First-principles data

## Sb1 Sc1 Se1 Te2, nanosheet, -1.2% biaxial strain in its plane
HSE results
remark: doubtful
E_vac − E_VBM: 6.01 eV

## Nb1 O8 V2 W1 (P2/m), +2% uniaxial strain along [100]
GGA-PBE results
maximum first-shell bond length around vanadium: 2.029 angstrom
mean transverse normal strain: -0.775 %